At the r2SCAN+rVV10 level, the (10-11) face of In(OH)<sub>3</sub> (indium trihydroxide) [R-3] shows an E<sub>surf</sub> of 0.99 J/m^2.